Calculated properties

[r²SCAN] Mo2YSi2C in P4/mmm, tetragonal, neutral V_{Y} center, supercell size: 48 atoms: largest shift of a host atom = 0.024 Å
[rVV10] CaSb2F12 in C2, neutral O interstitial, 45-atom cell: largest shift of a host atom = 1.120 Å
[r²SCAN] In4CdMgO8 in C2/m, monoclinic, neutral O_{i} center, supercell size: 28 atoms: largest shift of a host atom = 0.748 Å
[HSE] FeMg2BaH8 in P-3m1, trigonal, neutral O_{i} center, supercell size: 36 atoms: largest shift of a host atom = 1.041 Å
[GGA-PBEsol] InRhGd4 in F-43m, cubic, neutral Gd_{i} center, supercell size: 24 atoms (remark: doubtful: the result may have an error that comes from the set-up or the analysis): largest shift of a host atom = 2.039 Å
[GGA-PBEsol] Au5SiSb in P4/mmm, tetragonal, neutral N_{i} center, supercell size: 28 atoms: largest shift of a host atom = 0.419 Å
[r2SCAN+D3(BJ)] SnTi2HfS8 in P2/m, monoclinic, neutral Hf_{i} center, supercell size: 24 atoms: largest shift of a host atom = 0.383 Å
[GGA-PBEsol] FeLa2MgO6 in R-3, rhombohedral, neutral O_{i} center, supercell size: 40 atoms: largest shift of a host atom = 0.535 Å
[r²SCAN] AgAu2 in I4_1/amd, tetragonal, neutral Ag_{i} center, supercell size: 24 atoms: largest shift of a host atom = 1.347 Å
[r²SCAN] Sn4La10O3 in I4/mmm, tetragonal, neutral La_{i} center, supercell size: 34 atoms: largest shift of a host atom = 0.270 Å
[r²SCAN] MgRbBO3 in P2_13, cubic, neutral Li_{i} center, supercell size: 24 atoms: largest shift of a host atom = 0.357 Å
[r²SCAN] ScY2N3 in Cmc2_1, orthorhombic, neutral H_{i} center, supercell size: 36 atoms: largest shift of a host atom = 0.154 Å
[r²SCAN] InB4Sb5 in Cm, monoclinic, neutral Li_{i} center, supercell size: 30 atoms: largest shift of a host atom = 0.140 Å
[r²SCAN] Al4Pt2Co in R-3m, rhombohedral, neutral Al_{i} center, supercell size: 28 atoms: largest shift of a host atom = 0.145 Å
[r²SCAN] HfBiCuS4 in Imma, orthorhombic, neutral S_{i} center, supercell size: 28 atoms: largest shift of a host atom = 0.925 Å
[r²SCAN] In2Sc3YN6 in P3m1, trigonal, neutral F_{i} center, supercell size: 48 atoms: largest shift of a host atom = 2.690 Å
[r²SCAN] Al3Ga2N4P in R3m, rhombohedral, neutral V_{Al} center (site 2 of 3), supercell size: 30 atoms: largest shift of a host atom = 0.656 Å
[r²SCAN] Rb2GeF6 in P63mc, neutral Rb interstitial, 36-atom cell: largest shift of a host atom = 1.059 Å
[r²SCAN] CoZrScGe2 in C2/m, monoclinic, neutral Zr_{i} center, supercell size: 30 atoms: largest shift of a host atom = 0.591 Å
[HSE] Zn4Cd2MgTe7 in R3m, rhombohedral, neutral O_{i} center, supercell size: 42 atoms: largest shift of a host atom = 0.409 Å
[r²SCAN] Al6MoZr in P4/mmm, tetragonal, neutral O_{i} center, supercell size: 32 atoms: largest shift of a host atom = 0.150 Å
[r²SCAN] perovskite CsCaH3 in Pm-3m, neutral Li interstitial, 40-atom cell: largest shift of a host atom = 0.383 Å
[GGA-PBEsol] Al4NAs3 in C2, monoclinic, neutral H_{i} center, supercell size: 48 atoms: largest shift of a host atom = 0.826 Å
[r²SCAN] Sn2V4Nb3 in P-3m1, trigonal, neutral Nb_{V} center (next to 1 V), supercell size: 36 atoms (remark: doubtful: the cells may be in different spin or electronic states, so their differences needn't come from the stated change): largest shift of a host atom = 0.105 Å